DFT (r2SCAN) run on SiO2 on Si0.75Ge0.25(001) strained to Si, Si dangling bond (backed by two Si and one Ge, a model of the Pb1 centre) with N in place of the Si near the interface, 1.0 Å into the Si0.75Ge0.25 from interface 1 (remark: one site in one model; shallow levels aren't counted) finished: q (E_VBM ≤ EF ≤ E_CBM, Si₀.₇₅Ge₀.₂₅) = 0.00 e